Computed values

At the HSE06 hybrid DFT level, a neutral hydrogen interstitial defect in Al₇Ag [R-3m, #166] (32-atom cell, Ag-rich growth conditions) (remark: doubtful: it includes the strain energy of another functional's geometry) shows a formation enthalpy of 0.8 eV.
According to MACE-MPA-0 (machine-learned potential), a neutral nickel-on-hafnium antisite in NiZr₃Hf₃Sb₂ [P31m, #157] (27-atom supercell, elemental reference states) has a formation enthalpy of 1.0 eV.
At the HSE06 hybrid DFT level, a neutral Mo-on-Ge antisite (next to 2 Ge, 1 Mo and 5 Pd) in MoPd2Ge3 [Pmc21] (24-atom cell, from the pure elements) (remark: doubtful: it includes the strain energy of another functional's geometry) shows a formation enthalpy of 3.0 eV.
At the r2SCAN meta-GGA level, a neutral missing sodium atom (8-fold site) in PtNa₂Te₂ [Cmc2₁, #36] (30-atom supercell, elemental reference states) shows a formation enthalpy of 2.2 eV.
At the r2SCAN meta-GGA level, a neutral missing fluorine atom (2-fold site) in PdHF₆ [C2/m, #12] (32-atom supercell, elemental reference states) (remark: doubtful: it includes the strain energy of another functional's geometry) shows a formation enthalpy of 2.2 eV.
At the r2SCAN meta-GGA level, a neutral silicon-on-tin antisite (site 1 of 2) in Si₅GeSn₄ [I-4m2, #119] (30-atom supercell, elemental reference states) shows a formation enthalpy of -0.1 eV.
According to vdW-DF3-opt1, a neutral missing germanium atom in CaGeN [P4/nmm, #129] (24-atom supercell, elemental reference states) (remark: doubtful: it includes the strain energy of another functional's geometry) has a formation enthalpy of 1.9 eV.
According to optB88-vdW, a neutral hydrogen interstitial defect in Al₄GeSiO₁₀ [Amm2, #38] (48-atom supercell, elemental reference states) (remark: doubtful: it includes the strain energy of another functional's geometry) has a formation enthalpy of 2.4 eV.
According to r2SCAN meta-GGA, a neutral missing fluorine atom in potassium hexafluoropalladate(IV) (K₂PdF₆) [P-3m1, #164] (27-atom supercell, elemental reference states) has a formation enthalpy of 2.8 eV.
According to DFT (PBEsol), a neutral missing iodine atom in TcCs₂Br₄I₂ [I4/mmm, #139] (36-atom supercell, elemental reference states) (remark: doubtful: a missing or small moment may come from starting with too little spin, or none) has a formation enthalpy of 0.8 eV.
According to AM05, a neutral missing sulfur atom in Ag₃NaS₂ [Fd-3m, #227] (24-atom supercell, elemental reference states) (remark: doubtful: it includes the strain energy of another functional's geometry) has a formation enthalpy of 1.7 eV.
According to mBEEF, a neutral platinum-on-iron antisite in Pt₉FeCr₂ [P4/mmm, #123] (48-atom supercell, elemental reference states) (remark: doubtful: it includes the strain energy of another functional's geometry) has a formation enthalpy of 1.5 eV.
According to DFT (PBEsol), a neutral missing platinum atom (next to 2 Ir and 10 Pt) in Pt₇Ir [Fm-3m, #225] (32-atom cell, Ir-rich growth conditions) has a formation enthalpy of 1.1 eV.
At the r2SCAN meta-GGA level, a neutral O vacancy in CdO [I4/m] (24-atom cell, Cd-rich) shows a formation enthalpy of 0.5 eV.
According to r2SCAN meta-GGA, a neutral missing zinc atom in ZnNi₃Si₂ [P6/mmm, #191] (36-atom supercell, elemental reference states) has a formation enthalpy of 1.8 eV.
At the HSE06 hybrid DFT level, a neutral missing niobium atom (site 3 of 5) in MoNb₁₄Ta [P4/mmm, #123] (32-atom supercell, elemental reference states) (remark: doubtful: it includes the strain energy of another functional's geometry) shows a formation enthalpy of 2.9 eV.
At the PET-MAD-S 1.6 (machine-learned potential) level, a neutral palladium-on-germanium antisite (site 1 of 3) in TiPd₃La₂Ge₄ [P-4m2, #115] (30-atom supercell, elemental reference states) shows a formation enthalpy of 0.2 eV.
According to r2SCAN meta-GGA, a neutral bismuth-on-palladium antisite (site 1 of 3) in BiIn₂Pd₈ [P4/mmm, #123] (33-atom supercell, elemental reference states) has a formation enthalpy of 1.0 eV.
According to SevenNet-0 (machine-learned potential), a neutral tantalum-on-iron antisite in Ni₉Fe₂Ta [P4/mmm, #123] (48-atom supercell, elemental reference states) has a formation enthalpy of -1.5 eV.
At the r2SCAN meta-GGA level, a neutral Pd vacancy (next to 2 Co, 8 Fe and 3 Pd) in Fe4CoPdNi2 [Pm] (48-atom cell, from the pure elements) shows a formation enthalpy of 2.2 eV.
At the HSE06 hybrid DFT level, a neutral missing silver atom in Zn₄Ag [I4/mmm, #139] (25-atom cell, Ag-rich growth conditions) (remark: doubtful: it includes the strain energy of another functional's geometry) shows a formation enthalpy of 0.4 eV.
According to HSE06 hybrid DFT, a neutral missing hydrogen atom (11-fold site) in Ac₂SH₄ [R-3m, #166] (49-atom supercell, elemental reference states) (remark: doubtful: it includes the strain energy of another functional's geometry) has a formation enthalpy of 1.2 eV.
At the optB88-vdW level, a neutral missing tellurium atom (next to 1 Au and 3 Ni) in Ni₅AuTe₈ [I-4m2, #119] (28-atom supercell, elemental reference states) (remark: doubtful: it includes the strain energy of another functional's geometry) shows a formation enthalpy of 1.2 eV.
According to DFT (PBEsol), a neutral missing calcium atom (14-fold site) in AlGa₂Ca₅ [Fmmm, #69] (32-atom supercell, elemental reference states) has a formation enthalpy of 1.6 eV.